{"formula": "trigonal Al1 Si1 Ta1(0001)", "sg": "P3212, trigonal", "case": "11.2 Å thick layer", "xc": "r²SCAN", "surface energy per unit area [J/m²]": 2.12}
{"formula": "orthorhombic Cr3 Fe2 Ir4", "sg": "Immm, orthorhombic", "xc": "PBEsol", "remark": "not the ground state; doubtful", "computed energy gap [eV]": 0.00}